At the DFT-HSE06 level, Hf on Al's site in alpha-Al2O3 (space group R-3c) (charge 0, spin 1/2, about C3 symmetry, nucleus: Al with 6 O at 1.85 to 1.99 Å, 5.02 Å from the atom with the most spin, mean of 3 alike) (remark: the isotropic part lacks core polarization) shows a smallest-magnitude principal component of A(²⁷Al) of 3.66 MHz, an intermediate-magnitude principal component of A(²⁷Al) of 3.81 MHz and an aluminum-27 A-tensor principal value with the largest magnitude of 4.74 MHz.

According to DFT-HSE06, arsenic incorporated on the nitrogen sublattice in AlN (aluminum nitride) (charge +3, spin 1/2, about C1 symmetry, nucleus: Al with 4 N at 1.87 to 1.97 Å, 3.13 Å from the atom with the most spin) (remark: the isotropic part lacks core polarization) has a smallest-magnitude principal component of A(²⁷Al) of 8.65 MHz, an intermediate-magnitude principal component of A(²⁷Al) of 9.21 MHz and an aluminum-27 A-tensor principal value with the largest magnitude of 12.5 MHz.

At the DFT-HSE06 level, Al on Ti's site in anatase TiO2 (space group I41/amd) (charge +1, spin 1, about Cs symmetry, nucleus: Al with 6 O at 1.87 to 2.06 Å, part of the defect, 1.98 Å from the atom with the most spin) (remark: a lower, rearranged state exists; the isotropic part lacks core polarization) shows a smallest-magnitude principal component of A(²⁷Al) of -14.6 MHz, an intermediate-magnitude principal component of A(²⁷Al) of -15.2 MHz and an aluminum-27 A-tensor principal value with the largest magnitude of -16.5 MHz.

According to DFT-HSE06, a pair made of aluminum incorporated on the silicon sublattice and carbon incorporated on the nitrogen sublattice in beta-silicon nitride (space group P6$_3$/m, no. 176) (charge +1, spin 1/2, on the N site with 3 Si at a mean 1.73 Å, about C1 symmetry, nucleus: Al with 3 N at 1.78 to 1.79 Å and 1 C at 2.26 Å, part of the defect, 2.26 Å from the atom with the most spin) (remark: the isotropic part lacks core polarization) has a smallest-magnitude principal component of A(²⁷Al) of -0.78 MHz, an intermediate-magnitude principal component of A(²⁷Al) of -1.58 MHz and an aluminum-27 A-tensor principal value with the largest magnitude of 28.7 MHz.

At the DFT-HSE06 level, a pair made of a substitutional aluminum impurity and interstitial nickel in Si (silicon) (charge 0, spin 1/2, about Cs symmetry, nucleus: Al with 1 Ni at 2.36 Å and 4 Si at 2.39 to 2.56 Å, part of the defect, 2.36 Å from the atom with the most spin) (remark: the isotropic part lacks core polarization) shows a smallest-magnitude principal component of A(²⁷Al) of -7.05 MHz, an intermediate-magnitude principal component of A(²⁷Al) of -7.85 MHz and an aluminum-27 A-tensor principal value with the largest magnitude of 32.2 MHz.

At the DFT-HSE06 level, Al on Si's site in HfSiO4 (space group I41/amd) (charge 0, spin 1/2, about Cs symmetry, nucleus: Al with 4 O at 1.70 to 1.82 Å, part of the defect, 1.82 Å from the atom with the most spin) (remark: a lower, rearranged state exists; the isotropic part lacks core polarization) shows a smallest-magnitude principal component of A(²⁷Al) of -18.7 MHz, an intermediate-magnitude principal component of A(²⁷Al) of -22.6 MHz and an aluminum-27 A-tensor principal value with the largest magnitude of -23.6 MHz.

According to DFT-HSE06, a pair made of aluminum incorporated on the gallium sublattice and interstitial nitrogen in GaN (gallium(III) nitride) (charge 0, spin 1/2, about C1 symmetry, nucleus: Al with 5 N at 1.85 to 2.15 Å, part of the defect, 1.85 Å from the atom with the most spin) (remark: the isotropic part lacks core polarization) has a smallest-magnitude principal component of A(²⁷Al) of -5.15 MHz, an intermediate-magnitude principal component of A(²⁷Al) of -11.4 MHz and an aluminum-27 A-tensor principal value with the largest magnitude of -12.3 MHz.